Simulation summary

Formula & Symmetry & Functional & Result \\
\hline
PdNi2Y8 & C2/m, #12 & DFT-r2SCAN & volume 25.5 Å³/atom \\
ErPmLi2Se4 & P2/m, #10 & DFT-r2SCAN & distance between the nearest lithium and selenium atoms 2.82 Å; distance between the nearest erbium and selenium atoms 2.84 Å; distance between the nearest promethium and selenium atoms 2.91 Å \\
TiZr4Pb5O15 & Cm, #8 & DFT-HSE06 & computed bandgap energy 3.99 eV \\
FePtCl6·6H2O & P-1, #2 & r2SCAN+U+rVV10 & computed bandgap energy 0.91 eV \\
Sr2Ca3Ga2 & C2/m & DFT-r2SCAN & elastic constant C11 30.4 GPa; elastic constant C12 18.1 GPa; elastic constant C13 18.8 GPa; elastic constant C22 34.4 GPa; elastic constant C23 11.9 GPa; elastic constant C33 40.4 GPa \\
Pt3Co7 & C2/m, #12 & DFT-r2SCAN & magnetic moment 1.50 μ_B/atom \\
Tc2BaCs3O8 & P-3m1, #164 & DFT-r2SCAN & volume 22.0 Å³/atom \\
NiWB2 & Pnma, #62 & DFT-r2SCAN & tungsten electric field gradient (Vzz) 7.08 ×10²¹ V/m²; asymmetry parameter of the electric field gradient at W 0.18; nickel electric field gradient (Vzz) 2.68 ×10²¹ V/m²; asymmetry parameter of the electric field gradient at Ni 0.30; unsigned quadrupole coupling constant (QCC) of Ni 10.5 MHz; highest-frequency Ni NQR line 5.33 MHz \\
AlLi6Sb3 & P2_1/m, #11 & DFT-r2SCAN & average atomic basin volume of lithium from Bader analysis 4.2 Å³; average atomic basin volume of aluminum from Bader analysis 14.3 Å³; average atomic basin volume of antimony from Bader analysis 58.6 Å³ \\
InNiTm & P-62m, #189 & DFT-r2SCAN & occupation n_5p per In atom 2.4; centre of gravity of the occupied In 5p states with respect to the Fermi energy -2.62 eV \\
Fe2Sr3TeO9 & P-3c1, #165 & DFT-r2SCAN & mean local plus induced spin moment per Fe atom 4.7 μB \\
Rh4Sr3Si4 & Immm, #71 & DFT-r2SCAN & (ρλ)_max (worst transport axis) 50.9 ×10⁻¹⁶ Ω m² \\